DFT results

Formula, Symmetry, Case, Functional, D(E) averaged from about 0.4 eV below to about 0.4 eV above EF [states/eV per atom]
Ti₂Ir, "Fd3̄m, cubic", (111) plane strained biaxially by +2.4%, mBEEF, 1.093
Sn₅Si₂C₇, "R3m, rhombohedral", -, r2SCAN+rVV10, 0.233